HSE06 gives $\mathrm{Ti_{Ta}}$ in Ta$_{2}$Sn in I4/mmm, #139 (1 of 18 replaced) (remark: doubtful: it includes the strain energy of another functional's geometry) a substitution energy E$_{sub}$ of -0.48 eV.
r2SCAN+rVV10 predicts that $\mathrm{Ir_{Sn}}$ in Sr$_{2}$SnO$_{4}$ in Cmce, #64 (1 of 4 replaced) has a substitution energy E$_{sub}$ of 3.57 eV.
rVV10 gives $\mathrm{Te_{Se}}$ in W$_{3}$MoS$_{6}$Se$_{2}$ in Imm2, #44 (1 of 4 replaced) a substitution energy E$_{sub}$ of 0.91 eV.
rMS-RPBEl gives In substituting for Sn (site 1 of 4) in Sn4GeS4Se in Cm (1 in 12) (remark: doubtful: it includes the strain energy of another functional's geometry) a substitution energy E$_{sub}$ of 0.26 eV.
HSE06+D3(BJ) gives $\mathrm{Cl_{Te}}$ (next to 3 Bi and 3 Sb) in BiSb$_{3}$Te$_{3}$ in C2/m, #12 (1 of 18 replaced) (remark: doubtful: it includes the strain energy of another functional's geometry) a substitution energy E$_{sub}$ of -0.22 eV.
PBEsol gives $\mathrm{Ca_{Mg}}$ (next to 1 Mg, 9 Ni, 3 Rh and 3 Y) in Mg$_{3}$YRhNi$_{7}$ in Cm, #8 (1 of 9 replaced) a substitution energy E$_{sub}$ of 0.09 eV.
BEEF-vdW gives $\mathrm{Nb_{Zn}}$ (site 2 of 4) in 8H-ZnS (1 of 24 replaced) (remark: doubtful: it includes the strain energy of another functional's geometry) a substitution energy E$_{sub}$ of 2.63 eV.
PBEsol+D3(BJ) predicts that $\mathrm{As_{Bi}}$ in Ca$_{4}$BiTe$_{2}$Br in I4/mmm, #139 (1 of 5 replaced) (remark: doubtful: it includes the strain energy of another functional's geometry) has a substitution energy E$_{sub}$ of -0.92 eV.
PBEsol predicts that $\mathrm{Be_{Al}}$ (next to 4 As) in Al$_{4}$PAs$_{3}$ in P-4m2, #115 (1 of 16 replaced) has a substitution energy E$_{sub}$ of 1.27 eV.
optB88-vdW gives $\mathrm{Sc_{Hf}}$ (10-fold site) in Hf$_{3}$Te$_{2}$ in I4/mmm, #139 (1 of 15 replaced) (remark: doubtful: it includes the strain energy of another functional's geometry) a substitution energy E$_{sub}$ of 0.09 eV.
r2SCAN predicts that $\mathrm{Cd_{Al}}$ (site 2 of 7) in MoAl$_{4}$ in P1, #1 (1 of 24 replaced) has a substitution energy E$_{sub}$ of 1.60 eV.
PBEsol gives $\mathrm{Ge_{Al}}$ in Au$_{2}$Zn$_{2}$Al in P2/c, #13 (1 of 6 replaced) a substitution energy E$_{sub}$ of 0.91 eV.
r2SCAN+D3(BJ)-ATM predicts that Hg substituting for Na in CsNaSe in P4/nmm (1 in 8) has a substitution energy E$_{sub}$ of 2.22 eV.
r2SCAN+rVV10 gives Se substituting for P (4-fold site) in BaYMn4P4 in P4/mmm (1 in 16) a substitution energy E$_{sub}$ of 0.10 eV.
LDA gives $\mathrm{Pd_{W}}$ in WRh$_{3}$ in P6$_{3}$/mmc, #194 (1 of 6 replaced) (remark: doubtful: it includes the strain energy of another functional's geometry) a substitution energy E$_{sub}$ of 1.59 eV.
PBEsol predicts that $\mathrm{Te_{S}}$ in chalcopyrite CuGaS$_{2}$ (1 of 16 replaced) has a substitution energy E$_{sub}$ of 1.24 eV.
PET-OMat-S (machine-learned potential) gives $\mathrm{Ag_{In}}$ in La$_{2}$InBi$_{5}$ in Cmmm, #65 (1 of 4 replaced) a substitution energy E$_{sub}$ of 0.25 eV.
SevenNet-l3i5 (machine-learned potential) gives Al substituting for Ni (next to 1 Co, 1 Ge, 7 Ni and 4 Si) in CoNi7Si2Ge2 in Pm (1 in 14) a substitution energy E$_{sub}$ of 0.50 eV.
PET-OMat-S (machine-learned potential) gives $\mathrm{Rh_{Pd}}$ in MoSi2-type Ti$_{2}$Pd in I4/mmm, #139 (1 of 9 replaced) a substitution energy E$_{sub}$ of -0.43 eV.
mBEEF gives $\mathrm{Hg_{In}}$ (site 1 of 2) in PtPd$_{12}$In$_{3}$ in P4/mmm, #123 (1 of 6 replaced) a substitution energy E$_{sub}$ of 1.48 eV.
optPBE-vdW gives $\mathrm{Zn_{In}}$ in Mg$_{3}$RhIn$_{3}$ in P6$_{3}$/mmc, #194 (1 of 12 replaced) a substitution energy E$_{sub}$ of 0.17 eV.
PET-OMat-S (machine-learned potential) gives As substituting for S in Cd3SSe2 in Cc (1 in 6) a substitution energy E$_{sub}$ of 1.79 eV.
LDA gives Sn substituting for Ga (next to 1 As and 3 Sb) in Ga2AsSb in Pmn21 (1 in 16) (remark: doubtful: it includes the strain energy of another functional's geometry) a substitution energy E$_{sub}$ of 1.09 eV.
r2SCAN+D3(BJ)-ATM+SOC predicts that Si substituting for Ge in Zr5Ge3 in P63/mcm (1 in 12) (remark: doubtful: it includes the strain energy of another functional's geometry) has a substitution energy E$_{sub}$ of 0.01 eV.
LDA gives $\mathrm{Si_{P}}$ in RbKAuP in Ama2, #40 (1 of 8 replaced) (remark: doubtful: it includes the strain energy of another functional's geometry) a substitution energy E$_{sub}$ of 1.66 eV.
r2SCAN predicts that $\mathrm{Pt_{Pd}}$ in PdAu$_{3}$Ag$_{5}$Sn$_{3}$ in P3m1, #156 (1 of 4 replaced) has a substitution energy E$_{sub}$ of 0.15 eV.
r2SCAN gives Sn substituting for Al (12-fold site) in Mn2CoAl3 in P4/mmm (1 in 12) a substitution energy E$_{sub}$ of 1.14 eV.
optPBE-vdW predicts that $\mathrm{Ta_{Mn}}$ in MnGa$_{4}$ in R-3m, #166 (1 of 6 replaced) (remark: doubtful: it includes the strain energy of another functional's geometry) has a substitution energy E$_{sub}$ of 0.56 eV.
HSE06 gives $\mathrm{Ti_{Zr}}$ in ZrHg in P4/mmm, #123 (1 of 16 replaced) (remark: doubtful: the cells may be in different spin or electronic states, so their differences needn't come from the stated change) a substitution energy E$_{sub}$ of -0.35 eV.
r2SCAN+D3(BJ)-ATM predicts that $\mathrm{Sb_{C}}$ in Sc$_{4}$C$_{3}$ in I-43d, #220 (1 of 12 replaced) has a substitution energy E$_{sub}$ of 2.60 eV.
HSE06 gives $\mathrm{Cs_{Ba}}$ in Ba$_{2}$Zn$_{6}$Sn$_{3}$ in P31m, #157 (1 of 6 replaced) a substitution energy E$_{sub}$ of 2.01 eV.
HSE06 gives $\mathrm{Hf_{Ti}}$ (next to 8 Ru) in Ti$_{4}$MoRu$_{3}$ in P4/mmm, #123 (1 of 16 replaced) a substitution energy E$_{sub}$ of 0.27 eV.